First-principles data

a-InGaZnO4 at a low density of 5.24 g/cm³, Ga atom (bonded to 4 O at 1.81 to 1.88 Å), quenched, defect-free, sample ID 2
functional: DFT (r2SCAN)
remark: such values missed their lab check; a learned potential made the glass
gallium-71 quadrupolar coupling C_Q: 13.5 MHz
electric-field-gradient (EFG) asymmetry η: 0.55

amorphous oxide with a metal composition of In:Ga:Zn = 1:2:1, Ga atom (neighbours O at 1.83, 1.85, 1.85 and 1.85 Å; nearest metal In at 2.99 Å; 2.72 Å from the defect) at interstitial H (charge 0; as H on metal; nearest metals Zn at 1.9 Å, Ga at 2.7 Å, Ga at 3.0 Å, Ga at 3.2 Å and Zn at 3.4 Å)
functional: LAK on r2SCAN geometries
remark: a learned potential made the glass; the structure isn't a minimum in HSE06; the isotropic part lacks core polarization; this form is never the stable one in HSE06
⁶⁹Ga isotropic hyperfine coupling constant: -22.9 MHz
principal value of A(⁶⁹Ga) with the smallest magnitude: -21.2 MHz
⁶⁹Ga hyperfine principal value (intermediate in magnitude): -23.4 MHz
largest-magnitude principal component of the gallium-69 hyperfine interaction: -24.3 MHz

TiN(111) slab capped by a complete O plane in place of the next N plane, with one O–H bond per three capping O atoms, surface Ti atom (bonded to 2 O and 3 N, and to O of the adsorbate; 1.1 Å below the adsorbate-free surface's top heavy atom; one of 3 alike) beside reacted butanal (turned into C4H9O2 (with OH from the slab, on Ti)), surface concentration Γ = 1.08 nm⁻²
functional: PBEsol ΔSCF on r2SCAN+rVV10 geometries
remark: its lab check passed, but had no case like this; an idealized termination; other products may be lower
Ti 2p3/2 CLS relative to the substrate component: 0.22 eV

gaseous ZnMe(dmae), name: (2-dimethylaminoethoxo)(methyl)zinc
functional: binary-encounter-Bethe (BEB) theory on Hartree-Fock orbitals with an ωB97M-V threshold
remark: not checked against measurements
electron collisional ionisation rate coefficient in a Maxwellian plasma with kT_e = 2 eV: 4.4e-16 m³/s
electron collisional ionisation rate coefficient in a Maxwellian plasma with kT_e = 3 eV: 3.4e-15 m³/s
electron collisional ionisation rate coefficient in a Maxwellian plasma with kT_e = 5 eV: 2.2e-14 m³/s
electron collisional ionisation rate coefficient in a Maxwellian plasma with kT_e = 10 eV: 1.2e-13 m³/s